Simulation summary

We ran r2SCAN with HSE06's shift on a-Ga0.13Se0.87 (remark: a learned potential made the glass) and found that its refractive index at 1550 nm is 2.690. When a-Ge0.1As0.19Te0.21Se0.5 is calculated with r2SCAN with HSE06's shift (remark: a learned potential made the glass), the refractive index at 1550 nm is 3.038. When a-As0.43Te0.32Se0.25 is calculated with r2SCAN with HSE06's shift (remark: a learned potential made the glass), the refractive index at 1550 nm is 3.811. We ran r2SCAN with HSE06's shift on a-Ge0.5Sb0.05Te0.18Se0.27 (remark: a learned potential made the glass) and found that its refractive index at 1550 nm is 4.229. When amorphous As19Ge16Se65 is calculated with r2SCAN with HSE06's shift (remark: a learned potential made the glass), the refractive index at 1550 nm is 2.548. We ran r2SCAN with HSE06's shift on a-Ga0.17Ge0.27Sb0.25Te0.31 (remark: a learned potential made the glass) and found that its refractive index at 1550 nm is 4.755. We ran r2SCAN with HSE06's shift on a-Ge0.39Sb0.31Te0.3 (remark: a learned potential made the glass) and found that its refractive index at 1550 nm is 5.296. When a-Ge0.38Se0.34S0.28 is calculated with r2SCAN with HSE06's shift (remark: a learned potential made the glass), the refractive index at 1550 nm is 2.497. When amorphous Ge35Se49Te16 is calculated with r2SCAN with HSE06's shift (remark: a learned potential made the glass), the refractive index at 1550 nm is 2.941. When a-Ge0.17Sb0.51Te0.06Se0.26 is calculated with r2SCAN with HSE06's shift (remark: a learned potential made the glass), the refractive index at 1550 nm is 5.063. When a-Ge0.39As0.31Te0.3 is calculated with r2SCAN with HSE06's shift (remark: a learned potential made the glass), the refractive index at 1550 nm is 4.694. We ran r2SCAN with HSE06's shift on a-Ge0.29Sb0.19Te0.23Se0.29 (remark: a learned potential made the glass) and found that its refractive index at 1550 nm is 4.208. We ran r2SCAN with HSE06's shift on a-Ge0.11Sb0.15Te0.74 (remark: a learned potential made the glass) and found that its refractive index at 1550 nm is 4.775. When melt-quenched amorphous Ge<sub>34</sub>Te<sub>57</sub>S<sub>9</sub> is calculated with r2SCAN with HSE06's shift (remark: a learned potential made the glass), the refractive index at 1550 nm is 4.180. When amorphous As22Ge21Se51S6 is calculated with r2SCAN with HSE06's shift (remark: a learned potential made the glass), the refractive index at 1550 nm is 2.703. When a-Ge0.43Sb0.18Te0.39 is calculated with r2SCAN with HSE06's shift (remark: a learned potential made the glass), the refractive index at 1550 nm is 5.237. When a-As0.31Sb0.31Se0.38 is calculated with r2SCAN with HSE06's shift (remark: a learned potential made the glass), the refractive index at 1550 nm is 3.957. We ran r2SCAN with HSE06's shift on amorphous As38Ge32Se30 (remark: a learned potential made the glass) and found that its refractive index at 1550 nm is 3.600. We ran r2SCAN with HSE06's shift on a-Ge0.09As0.19Te0.54Se0.18 (remark: a learned potential made the glass) and found that its refractive index at 1550 nm is 4.205. We ran r2SCAN with HSE06's shift on a-In0.14Ge0.22Te0.64 (remark: a learned potential made the glass) and found that its refractive index at 1550 nm is 4.270. We ran r2SCAN with HSE06's shift on a-Ge0.3Te0.37Se0.33 (remark: a learned potential made the glass) and found that its refractive index at 1550 nm is 3.357. We ran r2SCAN with HSE06's shift on a-Ge0.26Te0.66S0.08 (remark: a learned potential made the glass) and found that its refractive index at 1550 nm is 4.006. We ran r2SCAN with HSE06's shift on a-Ge0.36Te0.39Se0.25 (remark: a learned potential made the glass) and found that its refractive index at 1550 nm is 3.868. We ran r2SCAN with HSE06's shift on a-Ge0.46As0.18Se0.36 (remark: a learned potential made the glass) and found that its refractive index at 1550 nm is 3.837.